First-principles data

According to r²SCAN on r²SCAN+rVV10 geometries, intact adsorbed SiMe3(OEt) on uncovered (0001) face of ruthenium (θ = 0.99 nm⁻²) (remark: at best metastable, as a reacted form is lower) has an electron work function (EWF) with adsorbate of 3.60 eV.